Calculated properties

Calculations on a Pnma LaInO3(100)/P-4m2 HgCdTe2(100) [zincblende (110)] heterostructure with r2SCAN+rVV10 with HSE06 band edges yield a valence band step from HgCdTe2 to LaInO3 of -2.10 eV and a conduction band step from HgCdTe2 to LaInO3 of 1.82 eV.